Simulation summary

When MgAs2 in C2/m is calculated with r2SCAN+rVV10, the density ρ is 4.70 g/cm³, the formation energy ΔEcp relative to the most competing phases is 348 meV per atom, the cohesion energy is 2.76 eV per atom and the N(EF) is 0.31 per eV per atom.

We ran r2SCAN meta-GGA on Dy2Tb3Te6 in C2/m and found that its lowest principal value of ρe-ph at 300 K from the r2SCAN functional is 34.64 uOhm cm.

We ran DFT-LDA on a Rh4Ni5(211) slab in I4/mmm and found that its surface energy γ is 2.8 J m⁻².

We ran r2SCAN+U on a FeV3P6O24(10-14) slab in R3 and found that its surface energy γ is 1.0 J m⁻².

When Ho5TeS4 in R-3m is calculated with r2SCAN+rVV10, the width of the spectral range with hyperbolic behavior is 0.00 eV, the C* (CIE L*C*h) is 39, the lightness L* is 82, the CIELAB a* is 3, the CIELAB yellow-blue coordinate b* is 38.7 and the lowest of the three principal plasma energies is 2.73 eV.

When Ti5NbC5 in Cm (spin-orbit: if heavy) is calculated with isotropic Eliashberg theory in r2SCAN, the superconducting critical temperature Tc (isotropic Migdal–Eliashberg, r2SCAN, with any spin–orbit coupling correction) is 0.0 K.

We ran r2SCAN+rVV10 on GaAgTeSe in I212121 and found that its lattice contribution to the thermal conductivity at 300 K, maximized over direction (Boltzmann equation, r2SCAN functional) is 0.64 W/(m·K).

When Li4Mn3Ti2O10 in P-1 is calculated with r2SCAN+U, the volume per atom is 10 Å³/atom.

We ran r2SCAN meta-GGA on Nb2Te2Se in P21/m and found that its line resistivity at 8 nm linewidth and 300 K (square cross-section, r2SCAN) is 220.5 uOhm cm.

We ran HSE06 hybrid DFT on OsPS in P21/c and found that its theoretical min. direct gap is 2.05 eV.

We ran HSE06 hybrid DFT on FeSrSbO6 in P312 and found that its theoretical min. direct gap is 2.98 eV.

When aluminum monotelluride in R3m is calculated with r2SCAN+D4, the density ρ is 4.06 g/cm³ and the formation energy ΔEcp relative to the most competing phases is 3 meV per atom.

When Pt5La7 in C2/m is calculated with r2SCAN meta-GGA, the heat of formation is -1.1 eV per atom.

When Be3Co4V in R-3m (double counting: fixed, bands: r2scan, kelvin: 600) is calculated with r2SCAN+DMFT at 600 K with a fixed double counting (remark: with mostly assumed scattering), the paramagnetic DMFT electronic thermal conductivity at 600 K is 24.0 W/(m·K).

When an AlNbHf2(001) slab in Cmcm is calculated with r2SCAN meta-GGA, the electron work function is 4.3 eV.

When melilite-type ZnSr2Ge2O7 is calculated with the Bethe-Salpeter equation (on r2SCAN's bands), the lowest singlet exciton binding energy from the Bethe–Salpeter equation is 0.614 eV, the exciton singlet–triplet splitting is 136.1 meV, the first bright exciton's oscillator strength in its most strongly absorbed polarisation is 2.7 per nm³, the total oscillator strength per unit volume of the lowest-energy bright exciton is 1.774 per nm³, the offset above S1 of the lowest singlet exciton that is not optically dark is 0.000 meV and the energy offset ΔE of the lowest optically bright exciton from the lowest singlet state is 0.000 meV.

We ran r2SCAN+rVV10 on Ga4CdSb4Se in R3m and found that its heat of formation is -0.3 eV per atom.

We ran r2SCAN+rVV10 on the (0001) surface of SnP2S6 in R3 and found that its surface energy γ is 0.1 J m⁻².

When Cd2Sn2SbP3 in C2 is calculated with r2SCAN's bands fitted to HSE06's (with spin-orbit coupling), the HSE06+SOC band gap of the bands used is 0.73 eV.

We ran r2SCAN+U on AlFeTeO6 in P-31c and found that its heat of formation is -1.9 eV per atom.

When Ca6PbO8 in Fm-3m is calculated with r2SCAN meta-GGA, the bulk modulus B is 102 GPa.

When Pt2Mo-type Ni2Mo in Immm is calculated with G₀W₀@r2SCAN, the G0W0 electron lifetime at 2 eV is 5.8 fs, the G0W0 electron inelastic scattering length at 2 eV is 2.95 nm, the G0W0 electron inelastic scattering length at 5 eV is 1.7 nm, the hot-hole lifetime at 2 eV (G0W0) is 4.4 fs and the hole IMFP at 2 eV (G0W0) is 0.9 nm.

When TiDySbO6 in Pna21 is calculated with HSE06 hybrid DFT (remark: 4f levels left out), the theoretical electronic band gap is 4.4 eV.

When Ba2SiTe4 in P21/m is calculated with Boltzmann equation in r2SCAN+rVV10, the mean relative phonon linewidth at 300 K (BTE, r2SCAN) is 11.00 %.